First-principles data

1. PbGe$_{7}$ (P3m1): PET-OMAD-S (machine-learned potential) (remark: without LO-TO splitting) top optical phonon 267 cm-1